Simulation summary

At the DFT (r2SCAN) level, Cu7 Ga1 Ni4(0001) surface (space group P6$_3$, #173) shows a r²SCAN adsorption energy E$_{ads}$ of molecularly adsorbed H$_2$ of -0.37 eV.
At the DFT (r2SCAN) level, Ga1 Li1 Ru1 Sn1(111) surface (space group F-43m, #216) shows a r²SCAN adsorption energy E$_{ads}$ of molecularly adsorbed H$_2$ of -0.08 eV.
According to DFT (r2SCAN), the (0001) surface of Ni5Zn3GaAs (space group R3m) has a r²SCAN adsorption energy E$_{ads}$ of molecularly adsorbed H$_2$ of -0.52 eV.
At the DFT (r2SCAN) level, the (112) facet of holmium digallide (HoGa$_2$) (space group Imma, #74) shows a r²SCAN adsorption energy E$_{ads}$ of molecularly adsorbed H$_2$ of -0.26 eV.
At the DFT (r2SCAN) level, Ba3 Nb4 O12(100) surface (space group Im-3m, #229) shows a r²SCAN adsorption energy E$_{ads}$ of molecularly adsorbed H$_2$ of -0.20 eV.
According to DFT (r2SCAN), Cu1 Ni2 Sn1(110) surface (space group Fm-3m, #225) has a r²SCAN adsorption energy E$_{ads}$ of molecularly adsorbed H$_2$ of -0.24 eV.
At the DFT (r2SCAN) level, the (010) facet of cerium monosilicide (CeSi) (space group Cmcm, #63) shows a r²SCAN adsorption energy E$_{ads}$ of molecularly adsorbed H$_2$ of -0.18 eV.